Simulation summary

SevenNet-0 (machine-learned potential) predicts that tetragonal GaLiBa$_2$O$_4$ in P4/mmm has a lowest Γ-point phonon frequency excluding acoustic modes (imaginary reported as negative) of 78.84 cm⁻¹.

CHGNet 0.3.0+D3(BJ) (machine-learned potential) predicts that WSSe in P-3m1 (-1.5% uniaxial strain along [11-20]) has a lowest Γ-point phonon frequency excluding acoustic modes (imaginary reported as negative) of 18.38 cm⁻¹.

LDA predicts that trigonal PdNa$_2$C$_2$ in P$\bar{3}$m1 ((0001) plane strained biaxially by +2.4%) has a lowest Γ-point phonon frequency excluding acoustic modes (imaginary reported as negative) of 84.74 cm⁻¹.

PET-MAD-S 1.6 (machine-learned potential) gives rhombohedral HgSrBr$_3$ in R3c a lowest Γ-point phonon frequency excluding acoustic modes (imaginary reported as negative) of -88.37 cm⁻¹.